Formula & Space group & Method & Result & experiment \\
\hline
IrLiS$_2$ & P-3m1, no. 164 & DFT (r2SCAN) & density ρ 6.88 g/cc; formation energy with respect to competing phases -7 meV/atom; E$_{coh}$ 4.54 eV/atom & - \\
CsYZnSe3 & Cmcm & r²SCAN+rVV10 & density ρ 4.89 g/cc; formation energy with respect to competing phases -27 meV/atom; E$_{coh}$ 4.14 eV/atom & density = 4.864 g/cm³ (orthorhombic, 153 K, calculated from lattice parameters, X-ray) \\
Be$_4$IBrF$_6$ & C2, no. 5 & DFT (r2SCAN) & density ρ 2.91 g/cc; formation energy with respect to competing phases 28 meV/atom; E$_{coh}$ 4.75 eV/atom & - \\
rock-salt NbC & Fm-3m, no. 225 & DFT (PBE) & density ρ 7.72 g/cc; formation energy with respect to competing phases 24 meV/atom; E$_{coh}$ 7.97 eV/atom; D(E$_F$) 0.37 per eV per atom & density = 7.6 g/cm³ (rock-salt), cohesive energy = 8.16 eV per atom (NaCl type) \\
P1 Si21 Tc13 Zn1 & #2 & DFT (r2SCAN) & density ρ 6.70 g/cc; formation energy with respect to competing phases 33 meV/atom; E$_{coh}$ 5.65 eV/atom & - \\
orthorhombic CrLi$_3$F$_6$ & - & r²SCAN+U & density ρ 3.14 g/cc; formation energy with respect to competing phases -13 meV/atom & - \\
ScAgS$_2$ & P-42$_1$m, no. 113 & r²SCAN+rVV10 & density ρ 4.72 g/cc; formation energy with respect to competing phases 42 meV/atom; E$_{coh}$ 4.78 eV/atom & - \\
TlCuZrTe3 & P21/m & DFT (r2SCAN) & density ρ 6.87 g/cc; formation energy with respect to competing phases -8 meV/atom; E$_{coh}$ 3.77 eV/atom & - \\
CuAgBaGeS$_4$ & I-4, no. 82 & DFT (r2SCAN) & density ρ 4.70 g/cc; E$_{coh}$ 4.00 eV/atom & - \\
ZnSi$_5$P$_4$ & I4/m, no. 87 & DFT (r2SCAN) & density ρ 3.53 g/cc; E$_{coh}$ 3.67 eV/atom; D(E$_F$) 0.343 per eV per atom & - \\
ZrCl & P-3m1, no. 164 & vdW-DF3-opt2 & density ρ 4.83 g/cc; formation energy with respect to competing phases 49 meV/atom; D(E$_F$) 0.70 per eV per atom & - \\
Zr$_2$MgCaN$_4$ & R-3m, no. 166 & DFT (r2SCAN) & density ρ 5.09 g/cc; formation energy with respect to competing phases 13 meV/atom; E$_{coh}$ 5.97 eV/atom & - \\